{"compound": "GaInO₃(0001) surface", "space_group": "R3̄, no. 148", "system": "t_film = 18.8 Å", "method": "GGA-PBEsol", "VBM depth below vacuum [eV]": 6.3}
{"compound": "PtMnSe₃S", "system": "atomically thin sheet", "method": "WC", "remark": "doubtful", "VBM depth below vacuum [eV]": 5.6}